Simulation summary

VO2F (Cc)
functional: r2SCAN
bulk modulus: 33 GPa

NiPd4In5 (P4/mmm)
functional: r2SCAN
bulk modulus: 135 GPa

MgZn3N2I2 (Pbca)
functional: r2SCAN+rVV10
bulk modulus: 51 GPa

AuInO2 (R-3m)
functional: r2SCAN+rVV10
bulk modulus: 146 GPa